HLE17 predicts that Y$_{4}$HfRh$_{5}$ (#123) has a theoretical energy band gap of 0.00 eV.

rSCAN gives Cu4Cd3SnBi4 (P-43m) a theoretical energy band gap of 0.00 eV.